Calculated properties

| compound | symmetry | case | theory | intragrain lattice thermal conductivity along a for a grain size of 100 nm [W/m·K] | b-axis κph within one 100 nm crystallite [W/m·K] | lattice contribution to the thermal conductivity along c within one grain of size 100 nm [W/m·K] |
|---|---|---|---|---|---|---|
| Sr2CaP4 | Fdd2 | temperature: 600 K | r2SCAN+rVV10 | 0.97 | 0.78 | 0.99 |